Calculated properties

Calculations on Zr3CuAu5Al3 in Imm2 with HSEsol+SOC yield a volume per atom of 17.0 Å³ per atom.
Calculations on RbPtH2 in Cmcm with DFT (PBEsol) yield a volume per atom of 20.0 Å³ per atom.